orthorhombic GeAs₂O₇ (Pnn2) was studied in r2SCAN+rVV10, where its effective mass of electrons equals 0.41 mₑ.
orthorhombic SrNb₆O₁₆ (Amm2) was studied in HSE06 with spin-orbit coupling where it matters, over all directions, where its effective mass of electrons equals 0.79 mₑ.
Within r2SCAN+rVV10, orthorhombic Sr₂Ni₂ScO₄Cl₂F (Cmcm) is found to have an effective mass of electrons of 4.16 mₑ.
Within r2SCAN, without spin-orbit coupling, over all directions, tetragonal Li₂BeSiSe₄ (I4̄) is found to have an effective mass of electrons of 0.43 mₑ.